{"compound": "InSbS₃", "space_group": "No. 36", "system": "+2.4% uniaxial strain along [010]", "method": "r2SCAN+D3(BJ)-ATM", "energy relative to the unstrained cell [meV/atom]": 1.220, "uniaxial stress, positive in tension [GPa]": 0.631}
{"compound": "CsK3AuCl3", "space_group": "Pm-3m", "system": "+3% biaxial strain in the (111) plane, other dimensions held", "method": "GGA-PBEsol", "energy relative to the unstrained cell [meV/atom]": 6.188, "mean in-plane stress, positive in tension [GPa]": 0.878}
{"compound": "zinc-blende CdS", "space_group": "No. 216", "system": "-0.5% biaxial strain in the (110) plane", "method": "PET-OMat-S (machine-learned potential)", "energy relative to the unstrained cell [meV/atom]": 0.345, "mean in-plane stress, positive in tension [GPa]": -0.425}
{"compound": "BaRh2GeAs", "space_group": "I4mm", "system": "+3% biaxial strain in the (001) plane", "method": "MACE-MPA-0 (machine-learned potential)", "energy relative to the unstrained cell [meV/atom]": 12.69, "mean in-plane stress, positive in tension [GPa]": 2.963}
{"compound": "Pb₂SeTe", "space_group": "No. 129", "system": "+2.4% biaxial strain in the (001) plane, other dimensions held", "method": "r2SCAN+rVV10", "remark": "doubtful", "energy relative to the unstrained cell [meV/atom]": 14.37}
{"compound": "CsCdTlCl₆", "space_group": "No. 149", "system": "-0.75% biaxial strain in the (0001) plane", "method": "r²SCAN", "energy relative to the unstrained cell [meV/atom]": 0.369, "mean in-plane stress, positive in tension [GPa]": -0.226}
{"compound": "CsKBe₂Br₆", "space_group": "No. 8", "system": "+1.5% biaxial strain in the (100) plane", "method": "SevenNet-l3i5 (machine-learned potential)", "energy relative to the unstrained cell [meV/atom]": 1.030, "mean in-plane stress, positive in tension [GPa]": 0.301}
{"compound": "WC-type ZrS", "space_group": "P-6m2", "system": "-2% biaxial strain in the (10-10) plane", "method": "PET-OMAD-S (machine-learned potential)", "energy relative to the unstrained cell [meV/atom]": 13.12, "mean in-plane stress, positive in tension [GPa]": -6.155}